Calculations on H2S adsorbed on Si(100)-(2×1), with one H on each dimer atom (coverage 0.85 per nm², intact) with CCSD(T)-corrected RPA+rSE//r²SCAN+rVV10 (remark: not checked against measurements) yield an adsorption energy (negative if bound) of -0.21 eV.
With HSE06-D3//r²SCAN+rVV10, we obtain for SiH2I2 adsorbed on the hydroxylated (0001) surface of α-Al2O3, with 15.3 bridging OH groups per nm² (molecularly adsorbed at 0.73 per nm²) (remark: not checked against measurements) an adsorption energy (negative if bound) of -1.02 eV.
Calculations on O2 on an a-SiO2 slab with surface densities of 2.1 trimethylsiloxy and 2.1 OH per nm² (molecularly adsorbed at 0.69 per nm²) with RPBE-D3//r²SCAN+rVV10 (remark: not checked against measurements; one small patch, and a learned potential made the glass; the surface is metastable, as it has a lower form; at best metastable, as a reacted form is lower in r2SCAN+rVV10) yield an adsorption energy (negative if bound) of -0.15 eV.
Calculations on AlCl3 adsorbate on a bare m-HfO2(-111) slab (molecularly adsorbed at 0.76 per nm²) with RPA@PBEsol//r²SCAN+rVV10 (remark: not checked against measurements; counts from the monomer, though the vapour can be largely dimers) yield an adsorption energy (negative if bound) of -3.37 eV.